Simulation summary

r2SCAN+U run on CrRbF6 (space group R-3) finished: hole mass (in the ab plane) = 17 m_e, hole mass (along c) = 12 m_e
r2SCAN+rVV10 run on NbGaO4 (space group I-4) finished: hole mass (in the ab plane) = 5.7 m_e, hole mass (along c) = 9.3 m_e
r2SCAN+rVV10 run on K4Au2BiSb (space group Amm2) finished: hole mass (along a) = 1.2 m_e, hole mass (along c) = 1.5 m_e, hole mass (along b) = 2.2 m_e
r2SCAN run on KLuMnS3 (space group Cmcm) finished: hole mass (along b) = 1.9 m_e, hole mass (along c) = 4.2 m_e, hole mass (along a) = 7.4 m_e
r2SCAN+rVV10 run on BaLiSb (space group P63/mmc) finished: hole mass (in the ab plane) = 0.50 m_e, hole mass (along c) = 0.33 m_e
r2SCAN run on W2LaLiO8 (space group P-1) finished: hole mass (at 12° from [1−10]) = 4.1 m_e, hole mass (at 11° from [110]) = 7.9 m_e, hole mass (at 5° from the normal to the ab plane) = 17 m_e
r2SCAN+rVV10 run on C4H4ILiO5 (space group P21/c) finished: hole mass (along a) = 1.3 m_e, hole mass (along b) = 5.8 m_e
r2SCAN+rVV10 run on YGdRb2Se4 (space group P-3m1) finished: hole mass (in the ab plane) = 0.64 m_e
r2SCAN run on Hf2FeNiBi2 (space group I-42d) finished: hole mass (in the ab plane) = 1.4 m_e, hole mass (along c) = 9.1 m_e
r2SCAN run on CrNaP2S6 (space group P21/c) finished: hole mass (along b) = 4.0 m_e, hole mass (at 3° from a) = 8.1 m_e, hole mass (at 3° from the normal to the ab plane) = 27 m_e
r2SCAN+rVV10 run on C2H6Se2 (space group Fdd2) finished: hole mass (along b) = 1.2 m_e, hole mass (along c) = 1.3 m_e, hole mass (along a) = 40 m_e
r2SCAN+rVV10 run on NpFrTe2 (space group P63/mmc) finished: hole mass (in the ab plane) = 0.65 m_e, hole mass (along c) = 1.2 m_e
r2SCAN+U+rVV10 run on Ti2KCsBr8 (space group P-1) finished: hole mass (at 10° from [11−1]) = 6.8 m_e, hole mass (at 29° from [111]) = 9.3 m_e, hole mass (at 25° from [1−11]) = 19 m_e
r2SCAN+U run on MoTi2Ba3O9 (space group C2/m) finished: hole mass (at 5° from [10−1]) = 1.2 m_e, hole mass (at 14° from [101]) = 6.7 m_e, hole mass (along b) = 8.5 m_e
r2SCAN+rVV10 run on AgLi3Br4 (space group Pmn21) finished: hole mass (along a) = 1.4 m_e, hole mass (along c) = 7.5 m_e, hole mass (along b) = 23 m_e
r2SCAN+rVV10 run on Na8Sb2Po (space group Immm) finished: hole mass (along a) = 0.28 m_e, hole mass (along b) = 1.6 m_e, hole mass (along c) = 9.0 m_e